Formula & Case & Theory & Remark & ε(-1/-2) − E_VBM, InAs [eV] \\
\hline
As monovacancy near the interface of HfO2-capped, In-terminated InAs(001) & 5.0 Å into the InAs from interface 1, the upper cation-terminated (001) face of InAs against HfO2, at a site bonded to 4 In & r²SCAN & one site in one model; one charge is only metastable; the same calculation in HSE06 missed its lab check & 0.85 \\